First-principles data

Calculations on the dissociative attachment process e + CrO2Br2 → Br⁻ + CrO2Br in the gas phase with PBE0-D3(BJ)//ωB97X-D3(BJ) (remark: not checked against measurements; the double hybrid and the other functionals disagree) yield a thermodynamic energy threshold E_thr at 0 K of -0.89 eV.

Calculations on a Hf atom (in C10H12HfLaO3; bonded to 3 O, and to 2 O of the surface) of the adsorbed product of the step Hf-O-H* + LaCp3 → Hf-O-La(C5H5)2* + CpH (earlier: HfCl4 binds at O-H and loses Cl as HCl, then H2O replaces the grafted group's Cl with OH, releasing HCl (three times)) on α-cristobalite SiO2(101) with 4.9 single silanols per nm² (coverage 0.61 per nm²) with r2SCAN+rVV10 (remark: the product may have lower forms) yield a smallest bond length d(Hf–O) of 1.94 Å, a longest Hf–O bond length of 2.04 Å, a smallest r(Hf–O) to a substrate atom of 1.94 Å, a longest Hf–O(surf) bond length of 2.29 Å and a z coordinate relative to the highest non-hydrogen atom of the slab without adsorbate of 1.1 Å.

Calculations on a Si dangling bond back-bonded to three Si atoms near the Al2O3/Si(001) interface (0.5 Å into the Si from interface 2, the lower (001) face of Si against Al2O3, total charge 0, reaction: Si• + HF → Si-F + H) with r2SCAN+rVV10 (remark: one path at one site in one model; the released atom ends up bonded, not free; an end point may not be fully relaxed; not checked against measurements) yield an energy of the reaction-path starting point relative to the neutral dangling bond and HF at infinite separation of -0.58 eV and an asymptotic reaction energy (separated reactants to separated products) of 0.03 eV.

With DFT-HSE06, we obtain for N substituting for O (NO) in HfO2 (Pca21, no. 29) (charge 0, spin 1/2, on the O site with 3 Hf at a mean 2.10 Å, about C1 symmetry, nucleus: Hf with 1 N at 2.10 Å and 6 O at 2.11 to 2.24 Å, 2.1 Å from the atom with the most spin) (remark: the electron may be partly the host's own; the isotropic part lacks core polarization) an A_iso(¹⁷⁷Hf) of -25.3 MHz and a ¹⁷⁷Hf anisotropic hyperfine parameter b (A∥ = a + 2b) of 0.69 MHz.

With DFT-r2SCAN, we obtain for Y substituting for Ti (YTi) in rutile TiO2 (P42/mnm, no. 136) (in the q = -1 charge state) (remark: such values missed their lab check) a mean initial-state O 1s binding energy shift of 2 atoms at 2.1 Å from the defect centre, relative to the pristine crystal of -0.16 eV, a mean initial-state O 1s binding energy shift of 4 atoms at 2.2 Å from the defect centre, relative to the pristine crystal of -0.32 eV and a mean initial-state O 1s binding energy shift of 4 atoms at 3.4 Å from the defect centre, relative to the pristine crystal of 0.09 eV.

Calculations on Ga2O3 (C2/m, no. 12) (β-gallia-type structure, axes b < c < a, β = 104°, in hydrostatic tension) with DFT-r2SCAN yield an interatomic distance of the most elongated Ga-O neighbor pair at 0% average linear strain of 2.016 Å, an interatomic distance of the most elongated Ga-O neighbor pair at 0.8% average linear strain of 2.032 Å, an interatomic distance of the most elongated Ga-O neighbor pair at 2% average linear strain of 2.057 Å and an interatomic distance of the most elongated Ga-O neighbor pair at 3% average linear strain of 2.087 Å.

Calculations on Co migration by the interstitial mechanism in Ta (Im-3m) with PBEsol on r2SCAN geometries (remark: the same calculation in r2SCAN missed its lab check) yield a highest saddle-point energy relative to the substitutional solute of 2.60 eV.

Calculations on the gas-phase reaction SeH(SiMe3) → SeH + SiMe3 with CCSD(T)//PBE0-D3(BJ) yield a BDE at 298 K of 346.0 kJ mol⁻¹.

With ωB97M-V/SMD//B3LYP-D4, we obtain for the second transition state in the aqueous cleavage of the Si-N bond of Si(NHSiH3)3-NH2 (a cluster model of silicon nitride) by HF2⁻ with NH4⁺ (3 further explicit waters, etchant at 1 mol/L, its parts already together, associative path; at this point: Si-N breaks) a Si–N(leaving group) Wiberg bond index of 0.11, an IAO atomic charge at the Si centre of 1.80 e and a net atomic charge of the leaving N from IAO population analysis of -0.85 e.

Calculations on V_Si near the interface of SiO2 on the polar faces of 4H-SiC (SiO2 on Si-face 4H-SiC(0001), interface 1, 5.8 Å deep in the 4H-SiC, site with 4 C neighbours) with DFT-HSE06 (remark: one site in one model) yield a M_tot (spin) for charge state -2 of 0.00 Bohr magnetons and a nearest C–C spacing across the vacancy for q = -2 of 3.28 Å.

Calculations on the band of the umbrella of BH3 bonded to Si (one mode per cell) at the reacting site after the step B2H6(g) → BH3* + BH3(g) (at an adatom and the nearest rest atom (bare Si and bare Si)) on clean Si(111)-2×2 with adatoms (in-plane cell area of 1.5 nm²) with DFT-PBEsol (remark: the product may have lower forms) yield a ν̃_harm of 903 cm^-1.

Calculations on incorporated water (one molecule, as H2O or two hydroxyls) in amorphous In-Ga-Zn-O with [In]:[Ga]:[Zn] = 1:1:4 (at a site beside a void where it rests at charge 0 as two hydroxyls, with O bonded to Zn at 2.06 Å, Zn at 2.14 Å, In at 2.20 Å, and O bonded to Zn at 2.06 Å, In at 2.20 Å) with DD-PBE0 (remark: a learned potential made the glass; not checked against measurements, and a related check on crystals missed; one site in one model) yield a reaction energy for dissociation of the molecule into two hydroxyls of -1.94 eV.